We ran r2SCAN meta-GGA on LaRh$_{2}$B$_{2}$C (#139) (on the lattice of LaNi2B2C) and found that its computed electronic band gap is 0.00 eV.

We ran vdW-DF-cx on Ta$_{3}$VO$_{10}$ (#6) (+2.4% biaxial strain in the (001) plane) (remark: doubtful) and found that its hole eff. mass (directional harmonic avg.) is 2.840 mₑ.

We ran DFT (PBEsol) on Hf$_{2}$ZrVO$_{8}$ (#65) and found that its atomic volume is 11.8 Å^3/atom.

We ran DFT (PBEsol) on a two-dimensional (2D) nanosheet of ZrSeTe (+1.6% uniaxial strain in its plane, at right angles to a shortest lattice vector, other dimensions held) and found that its ⟨d$_{NN}$⟩ is 2.736 Å, its thickness d from the bottommost to the topmost atom is 3.355 Å, its shortest Te nearest-neighbour distance is 2.899 Å and its d$_{max}$ from Te to its first coordination shell is 2.904 Å.